First-principles data

At the LC-ωPBE-D3(BJ)/SMD//B3LYP-D4 level, HCl-induced splitting of In(OH)F(H2O)-NHIn(OH)2(H2O) (InN model cluster) at its In–N bond under aqueous conditions (3 further explicit waters, etchant at 1 mol/L, its parts already together, a path on which the metal first binds the new group) (remark: this method missed its lab check; the change with temperature is unreliable; the metal has fewer neighbors than in many solids, so may react far more easily than its film; the metal may hold too few waters; ωB97M-V's barriers on metals are below measured ones; forms with a further bridge, which can be much lower, were left out) shows a log10 of the per-bond transition state theory rate in s⁻¹ at 80 °C with 1 M preformed etchant complex of 2.8.

According to ωB97X-D3(BJ), the reactant complex of the gas-phase ligand exchange Rh(Me-amd)(CO)2 + SiH2Cl2 → RhCl(CO)2 + SiH2ClN(C(CH3)(NCH3))(CH3) (singlet; Me-amd: N,N'-dimethylacetamidinate) has an entropy relative to the separated reactants at 298 K and 1 bar of -167.8 J/(mol K) and a total Hirshfeld charge of the reactant 1 fragment of 0.12 e.

According to r2SCAN+rVV10, single V atom on freestanding pristine monolayer PtSe2 in the 1T phase (remark: this method missed its lab check; at its deepest site the atom has taken the place of one Pt, which it pushed off) has a −ΔE_ads at the most stable site, relative to the free atom of 4.31 eV and a relative energy of the deepest site (zero: V atom in its bulk) of 0.60 eV.

At the LAK on r2SCAN geometries level, a Ga atom (bonded to 4 O; 1.93 Å from the defect) at an O vacancy (charge +2; the missing O was bonded to 1 In, 2 Ga and 1 Zn; nearest metals Ga at 1.9 Å, Zn at 2.2 Å, In at 2.3 Å, Ga at 2.4 Å and Ga at 3.5 Å) in amorphous oxide with a metal composition of In:Ga:Zn = 1:4:1 (remark: such values missed their lab check; a learned potential made the glass; includes a lasting rearrangement of the glass) shows a ⁷¹Ga quadrupole coupling constant (C_Q) of -16.4 MHz.

According to CCSD(T)//ωB97X-D3(BJ), the gas-phase reaction SiH2Cl2 + Si(CH3)3(N(CH3)2) → SiHCl2N(CH3)2 + SiH(CH3)3 (remark: not checked against measurements) has a molar reaction enthalpy Δ_rH at T = 298 K of -19.7 kJ/mol.

At the r2SCAN level, rutile GeO2 (P42/mnm) with a 2.08% Zr fraction on the Ge sublattice (7.5×10²⁰ cm⁻³) (periodic array of neutral dopants, at the undoped r2SCAN lattice, site symmetry mmm) (remark: not checked against measurements) shows a mean nearest-neighbour distance of zirconium of 2.037 Å, a length of the shortest bond to zirconium of 2.036 Å, a max. Zr NN distance of 2.038 Å, a distance of Zr from the ideal lattice position of 0.00 Å and a mean undoped-host bond length at the substitution site of 1.888 Å.

According to HSE06//r2SCAN+rVV10, the reaction O(g) → O(surface) on diamond(111), with one H on each top C atom, after adsorbing 1.1 O per nm² (0.88 nm² cell) (remark: r2SCAN+rVV10 missed its lab check on metals) has a ΔE_r averaged over coverage from 0 to this value of -4.25 eV.

According to CCSD(T)//ωB97X-D3(BJ), gas-phase dissociative attachment (e + W(CO)3(N2) → N2 + W(CO)3⁻) (remark: not checked against measurements) has a thermochemical reaction threshold ΔE(0 K) of -0.95 eV.

At the PBEsol ΔSCF on r2SCAN+rVV10 geometries level, a C atom (in C4H10O2Sb; bonded to 2 H, O and C; C-O 1.43 Å, C-C 1.51 Å) of the adsorbed product of the step O-H* + Sb(OEt)3 → O-Sb(OEt)2* + EtOH on OH-terminated α-cristobalite SiO2(101) bearing 4.9 single Si–OH groups per square nanometer (coverage 0.61 per nm²) (remark: not checked against measurements; the product may have lower forms; less sure, as electrons probably drifted into a level that the hole pulls down) shows a core-level C 1s binding-energy shift (relative to C bonded to 2 H, O and C in gaseous Sb(OEt)3) of -0.25 eV.

According to r2SCAN, a Si dangling bond (backed by three C) near the interface of SiO2 on 4H-SiC(1-100) (0.2 Å into the 4H-SiC from interface 1, total charge 0, reaction: Si• + HF → Si-F + H) (remark: one path at one site in one model; the released atom ends up bonded, not free; a higher saddle may be missing; not checked against measurements) has an activation energy of the forward reaction of 0.85 eV.

At the PBEsol on r2SCAN geometries level, the Pd_Si defect in CoSi2 (space group Fm-3m) (rich limits set by the pure elements or spontaneous vacancies, ignoring other compounds) (remark: not checked against measurements) shows a defect formation energy of dissolved Pd, Co-rich chemical potentials, bulk Pd reference of 0.54 eV and a defect formation energy of dissolved Pd, Si-rich chemical potentials, bulk Pd reference of 1.41 eV.

At the optB86b-vdW on r2SCAN geometries level, Ti diffusion via vacancies in NbN (space group P-6m2) (on Nb's site, paired with a vacancy of Nb) (remark: not checked against measurements) shows a vacancy–solute binding energy, positive for attraction of 0.12 eV.

At the HSE06 level, a Mg_In-N_O pair in c-In2O3 (charge +1, spin 1/2, on the In site with 6 O at a mean 2.19 Å, about C1 symmetry, nucleus: In with 5 O at 2.12 to 2.24 Å and 1 N at 2.29 Å, 2.29 Å from the atom with the most spin) (remark: the sign means little, as η is near 1) shows a C_Q(¹¹⁵In) of 110 MHz and an EFG asymmetry parameter η of 0.99.

According to RPBE ΔSCF on r2SCAN+rVV10 geometries, a Cl atom (bonded to Al; accepting 2 H bonds from N) of intact adsorbed AlMe2Cl on NH-terminated TiN(111) (1 ML of NH on the sites of the next N layer) (coverage 1.08 per nm²) (remark: not checked against measurements; an idealized termination; a bond of the surface opens; the hole is probably overscreened in this small cell) has a core-level Cl 2p3/2 binding-energy shift (relative to Cl bonded to Al in gaseous AlMe2Cl, after adding the adsorbate-free surface's work function) of -4.11 eV.

At the TASK on r2SCAN geometries level, bulk SiGe (F-43m) in which 3.12% of the germanium sites are occupied by selenium (impurity density 7.3×10²⁰ cm⁻³) (ordered alloy, periodic array of neutral dopants, at the undoped r2SCAN lattice, no spin-orbit coupling) (remark: not checked against measurements; its carriers are neither clearly free nor bound) shows a conduction band energy at the L point with respect to the CBM in the pristine host of 0.541 eV.

According to DD-PBE0 on HSE06 geometries, a Ca_Al-Si_Al pair in wurtzite AlN (space group P63mc) (charge +1, spin 1/2, about C1 symmetry, nucleus: Al with 4 N at 1.86 to 1.90 Å, 1.9 Å from the atom with the most spin, the lower in isotropic coupling's size of 2 such) (remark: the isotropic part lacks core polarization) has an isotropic hyperfine parameter a for ²⁷Al of -27.1 MHz and an axial part b of the aluminum-27 hyperfine interaction (A∥ = A_iso + 2b) of 0.81 MHz.

According to ωB97M-V/SMD//B3LYP-D4 with 12 explicit outer waters plus a DLPNO-CCSD(T) correction found without them, ligand substitution in water ([Au(C2O4)(H2O)2]⁺ + C2O4²⁻ ⇄ [Au(C2O4)2]⁻ + 2 H2O) (ligand, in any protonation state: oxalate) (remark: the same calculation in ωB97M-V/SMD missed its lab check; the method's mean absolute error on like measurements is 2.3 log units) has a log10 of the complex formation constant at 25 °C of 9.4.

According to r2SCAN+rVV10 on rev-vdW-DF2 geometries, an ordered monolayer of the thiol C11H22S (R-SH → RS* + ½ H2, R = undec-10-enyl) on bare RuAl(110) (3.19 molecules per nm², 2 per cell) (remark: this kind of calculation missed its lab check; r2SCAN+rVV10's magnetism here may be an artefact; such changes were mostly too negative) has a WF shift vs. uncoated substrate of -0.95 eV.

At the r2SCAN level, V replacing Si at a full screw dislocation in SiC (space group F-43m) (Burgers vector 1/2⟨110⟩, line along ⟨110⟩, core structure: glide set, reconstructed with a double period, one defect per 12.3 Å of line) (remark: this method missed its lab check in Si) shows a defect–dislocation binding energy at E_F = E_V + 0.28 eV, positive for attraction of 0.85 eV and a defect–dislocation binding energy at E_F = E_V + 1.72 eV, positive for attraction of 1.26 eV.

At the HSEsol level, the Sc_Ge defect in argutite (GeO2) (in its lowest form at each charge) (remark: not checked against measurements) shows a relaxation volume in charge state 0 of 9.3 Å3.

At the r2SCAN level, one impact of a neutral 50 eV Ar atom on H-Si(100)(2×1) with one Si-H bond on each dimer atom (incident at 75° from the normal, on a line that passes 1.61 Å from H 1.4 Å above the top and 0.75 Å from H 1.4 Å above the top, slab at 0 K, at the moment of the greatest force on the projectile) (remark: not checked against measurements; one trajectory, not a mean) shows a potential energy referenced to the undisturbed surface and a distant projectile of 8.68 eV.

According to optB88-vdW//rev-vdW-DF2, the surface step Si2H6* → SiH3SiH2* + H* on the Ni termination of δ-Ni2Si(100) (cell axes b < a < c) covered beforehand with 2.9 CH2CHCH2 per nm² (1.05 nm² cell) (remark: the same calculation in rev-vdW-DF2 missed its lab check on clean surfaces' barriers; the layer rearranges into a higher form than its reference, and a lower one may exist; it may split as it lands) has an intrinsic activation energy of the surface step, from the adsorbed reactant of 0.06 eV.

According to LDA on r2SCAN+rVV10 geometries, free-standing wz-GaN(10-10) (bulk space group P6_3mc, thickness of 6 cation layers) (2×1 cell, bare, doped with 1 In for Ga per 33 Å² cell, dopants in the second cation layer) (remark: not checked against measurements) has a solution energy (taking up wurtzite InN and giving off wurtzite GaN) of 0.155 eV per In and a vacuum-level offset of the doped film minus that of the undoped film (dopant-side face relative to the opposite face) of -0.16 eV.

According to r2SCAN, an O atom (bonded to 2 In and 2 Ga; 3.61 Å from the defect) at an O vacancy with one H 4.0 Å away (charge +1; as H on metal; the missing O was bonded to 1 In and 2 Zn; the metals nearest to the vacant site are Zn at 1.8 Å, In at 2.2 Å, Zn at 2.3 Å, In at 2.8 Å and Ga at 3.1 Å) in amorphous InGaZnO4 generated with a cooling rate of 270 K/ps (remark: not checked against measurements; a learned potential made the glass; includes a lasting rearrangement of the glass; without the cell's charged background, about 0.2 eV higher per unit of positive charge; with the core hole its sign may differ) has an initial-state O 1s core-level binding energy shift relative to the O average in the defect-free film of 0.20 eV and an O 1s binding energy shift without final-state effects, relative to the same atom in the absence of the defect of -0.36 eV.